First-principles data

Q: What does r²SCAN give for Mg4Sn3GeAs8 in P1 (remark: doubtful: two programs disagree under PBEsol)?
A: The ΔE_f is -0.40 eV/atom.

Task: estimate the GGA-PBEsol result for orthorhombic C1 N4 Sn2 in Aea2.
Answer: softest optical mode frequency at q = 0 (negative if unstable) 37.10 1/cm, average electronic part of the relative permittivity 4.475 and directionally averaged long-wavelength refractive index 2.115